Crystal; Case; Functional; Remark; Result
Y-doped tetragonal (P42/nmc) Hf0.5Zr0.5O2 with Y on 12.5% of cation sites and compensating vacancies on 3.12% of O sites; clamped to the polar phase's (001) plane at +2% biaxial strain, in its own lowest orientation, one quasi-random Hf14Zr14Y4O62 cell; DFT (r2SCAN); "the same calculation in r2SCAN+rVV10 missed its lab check; the tetragonal cell is distorted, and is tetragonal only on average"; "mean static permittivity (at fixed strain) 31.0; static permittivity normal to the film (at fixed strain, with its fourfold axis in the film's plane) 33.9; lowest principal static permittivity (at fixed strain) 23.6; middle principal static permittivity (at fixed strain) 33.2; highest principal static permittivity (at fixed strain) 36.2"
polar orthorhombic (Pca21) ZrO2 with La on 12.5% of the cation sites and compensating vacancies on 3.12% of the O sites; (001) film at +2% biaxial strain, one quasi-random Zr28La4O62 cell; DFT-LDA; "not checked against measurements; the polar phase is strongly distorted"; "mean static permittivity (at fixed strain) 34.5; static permittivity normal to the film (at fixed strain) 42.8; mean optical permittivity 5.36; static permittivity along the long axis a (at fixed strain) 24.9; static permittivity along b (at fixed strain) 36.0; static permittivity along the polar axis c (at fixed strain) 42.8"
P42/nmc-phase HfO2 with 3.12% O-site vacancies left uncompensated; clamped to the polar phase's (001) plane at -2% biaxial strain, in its own lowest orientation, Hf32O62 cell; r2SCAN+rVV10; "this method missed its lab check; functionals disagree widely"; "mean static permittivity (at fixed strain) 71.6; static permittivity normal to the film (at fixed strain, with its fourfold axis along the film's normal) 17.1; lowest principal static permittivity (at fixed strain) 17.1; middle principal static permittivity (at fixed strain) 80.9; highest principal static permittivity (at fixed strain) 116.9"
polar orthorhombic (Pca21) HfO2 with Al on 6.25% of the cation sites and compensating vacancies on 1.56% of the O sites; (001) film at +2% biaxial strain, one quasi-random Hf30Al2O63 cell; DFT (PBEsol); not checked against measurements; "mean static permittivity (at fixed strain) 25.9; static permittivity normal to the film (at fixed strain) 27.0; mean optical permittivity 5.01; static permittivity along the long axis a (at fixed strain) 21.1; static permittivity along b (at fixed strain) 29.6; static permittivity along the polar axis c (at fixed strain) 27.0"